Formula	Space group	Case	Method	Remark	Result
Li1 Pt2 Zr1	P4/mmm, #123	lattice parameters set to LiNbPt2 values	GGA-PBEsol	-	density of states within about 0.2 eV of the Fermi level 0.633 states/eV per atom; shear modulus (Hill average) 71.69 GPa; Young's modulus (Hill average) 190.2 GPa; elastic constant C11 276.6 GPa; elastic constant C12 132.3 GPa; elastic constant C13 147.4 GPa
La3 Mg1 O1	Pm-3m, #221	pressurized to 2 GPa	r2SCAN+rVV10	-	density of states within about 0.2 eV of the Fermi level 0.704 states/eV per atom
Rh1 V1	P4/mmm, #123	uniaxial strain ε = -1% along [100]	LDA	-	density of states within about 0.2 eV of the Fermi level 1.057 states/eV per atom; mean Fermi velocity 4.612 10⁵ m/s; energy relative to the unstrained cell 1.473 meV/atom; uniaxial stress, positive in tension -3.927 GPa
Fe1 Rh4	R-3m, #166	-	GGA-PBEsol	doubtful	density of states within about 0.2 eV of the Fermi level 1.286 states/eV per atom; largest spin moment on one atom 2.560 μB
Pt3 S2 Se3 Te1	Cm, #8	(010) biaxial strain, ε = -4.5%	GGA-PBEsol	-	density of states within about 0.2 eV of the Fermi level 0.260 states/eV per atom; energy relative to the unstrained cell 34.49 meV/atom; mean in-plane stress, positive in tension -6.336 GPa
CoNiRu6	Cmmm	-	GGA-PBEsol	-	density of states within about 0.2 eV of the Fermi level 1.618 states/eV per atom; spin polarisation near the Fermi level -12.60 %; largest spin moment on one atom 1.747 μB
B3 Cr1	R-3m, #166	-	LDA	-	density of states within about 0.2 eV of the Fermi level 0.174 states/eV per atom
Hf3SiO	Cmcm	at 1.5 GPa	GGA-PBEsol	-	density of states within about 0.2 eV of the Fermi level 0.306 states/eV per atom
Ge3 Y1	Cmcm, #63	-	r2SCAN-L	-	density of states within about 0.2 eV of the Fermi level 0.306 states/eV per atom
Fe2 Si1 Zn1	P4/mmm, #123	uniaxial strain ε = +3% along [001]	TM	-	density of states within about 0.2 eV of the Fermi level 0.928 states/eV per atom; mean Fermi velocity 2.745 10⁵ m/s; spin polarisation near the Fermi level -69.50 %; largest spin moment on one atom 0.726 μB; energy relative to the unstrained cell 4.535 meV/atom; uniaxial stress, positive in tension 4.727 GPa
Mn2CuC	R-3m	-	optB86b-vdW	-	density of states within about 0.2 eV of the Fermi level 0.581 states/eV per atom; mean Fermi velocity 2.789 10⁵ m/s; spin polarisation near the Fermi level -10.89 %; largest spin moment on one atom 2.425 μB
Ag1 Cu5 Mo2 Ti2	P4mm, #99	-	WC	-	density of states within about 0.2 eV of the Fermi level 0.544 states/eV per atom; spin polarisation near the Fermi level -1.40 %; largest spin moment on one atom 0.221 μB